Simulation summary

Formula; System; Method; Remark; Quadrupole interaction constant C_Q of the ⁷¹Ga nucleus [MHz]; Quadrupolar asymmetry parameter ηQ
amorphous InGaZnO4 (cooled at 3 K/ps); "Ga atom (with a share of the trapped electrons; neighbours O at 1.84, 1.87 and 1.89 Å; nearest metal In at 2.82 Å; 1.68 Å from the defect) at an O vacancy (charge 0; the missing O was bonded to 1 In and 2 Ga; nearest metals Ga at 1.7 Å, In at 1.9 Å, Ga at 2.4 Å, In at 3.3 Å and Ga at 3.4 Å)"; HSE06 on r2SCAN geometries; "such values missed their lab check; a learned potential made the glass; the sign means little, as η is near 1"; 11.6; 0.92